Simulation summary

Calculations on Sn₆MgSr₂ (P3̄m1, trigonal) with r2SCAN meta-GGA yield a permittivity at 633 nm (ε1) of -4.1 and a permittivity at 633 nm (ε2) of 21.
With r2SCAN meta-GGA, we obtain for AlPt₂Pa (P6₃/mmc, hexagonal) a permittivity at 633 nm (ε1) of 1.4 and a permittivity at 633 nm (ε2) of 16.
With r²SCAN+rVV10, we obtain for Bi₂ZnCa (I4/mmm, tetragonal) a permittivity at 633 nm (ε1) of 13 and a permittivity at 633 nm (ε2) of 14.
Calculations on Bi₃Au₃Sr (P6₃/m, hexagonal) with r²SCAN+rVV10 yield a permittivity at 633 nm (ε1) of 0.31 and a permittivity at 633 nm (ε2) of 29.